First-principles data

- CdHgZnTe3 (Imm2), +3% biaxial strain in the (001) plane, other dimensions held: r2SCAN meta-GGA mean distance to the nearest neighbour 2.809 Å, shortest distance from Te to its first shell of neighbours 2.738 Å, longest distance from Te to its first shell of neighbours 2.887 Å
- Si2N2O (Cmc21), -3% biaxial strain in the (001) plane, other dimensions held: DFT-LDA mean distance to the nearest neighbour 1.650 Å, shortest distance from N to its first shell of neighbours 1.706 Å, longest distance from N to its first shell of neighbours 1.709 Å
- NiCr2O4 (Fd-3m), +4.5% biaxial strain in the (001) plane, other dimensions held: r2SCAN meta-GGA mean distance to the nearest neighbour 2.025 Å, shortest distance from Ni to its first shell of neighbours 2.040 Å, longest distance from Ni to its first shell of neighbours 2.040 Å
- Ag3Au2PdSn2 (No. 6), fixed PdAg3Cu2Sn2 cell: DFT (PBE) mean distance to the nearest neighbour 2.849 Å, mean distance from the Au site to its 12 nearest neighbours 2.913 Å
- BiFe2O6Ru (No. 146), applied [0001]–[1-100] shear of +1.8%: DFT (PBE) mean distance to the nearest neighbour 1.991 Å, shortest distance from O to its first shell of neighbours 1.929 Å, longest distance from O to its first shell of neighbours 2.290 Å
- ordered Hf0.4Ti0.6N (No. 71), (001)-plane biaxial strain: +1.6%, cell clamped out of plane: r2SCAN meta-GGA mean distance to the nearest neighbour 2.171 Å, shortest distance from Hf to its first shell of neighbours 2.187 Å, longest distance from Hf to its first shell of neighbours 2.262 Å
- ordered Sn0.5Ge0.25Si0.25 (No. 6), applied [010]–[100] shear of +2.4%: DFT (PBE) mean distance to the nearest neighbour 2.548 Å, shortest distance from Sn to its first shell of neighbours 2.616 Å, longest distance from Sn to its first shell of neighbours 2.893 Å
- Zr4Nb2CN5 (Pm), +2% biaxial strain in the (100) plane, other dimensions held: DFT (PBEsol) mean distance to the nearest neighbour 2.249 Å, shortest distance from Nb to its first shell of neighbours 2.220 Å, longest distance from Nb to its first shell of neighbours 2.311 Å
- GaS, sheet, on the lattice of GaSe: DFT (PBE) mean distance to the nearest neighbour 2.417 Å, height between the outermost atoms 4.476 Å, mean distance from the S site to its 3 nearest neighbours 2.417 Å
- O2SnZn (No. 187), fixed CuZnO2 cell: DFT (PBE) mean distance to the nearest neighbour 2.027 Å, mean distance from the Sn site to its 5 nearest neighbours 2.078 Å
- AgInNi2 (No. 187), (0001)-plane biaxial strain: +3%, cell clamped out of plane: DFT (PBEsol) mean distance to the nearest neighbour 2.607 Å, shortest distance from In to its first shell of neighbours 2.629 Å, longest distance from In to its first shell of neighbours 3.355 Å
- Al2B3N5 (No. 160), [0001] axis strained by +3%, remaining dimensions unchanged: DFT (PBEsol) mean distance to the nearest neighbour 1.647 Å, shortest distance from B to its first shell of neighbours 1.550 Å, longest distance from B to its first shell of neighbours 1.699 Å